DFT results

Calculations on an O atom (bonded to 1 In and 2 Ga at 1.86 to 2.13 Å) in amorphous InGaZnO4 of low density (5.53 g/cm³) (defect-free, quenched sample 4) with r2SCAN with semicore states (remark: such values missed their lab check; a learned potential made the glass) yield a ¹⁷O QCC (C_Q) of 6.37 MHz.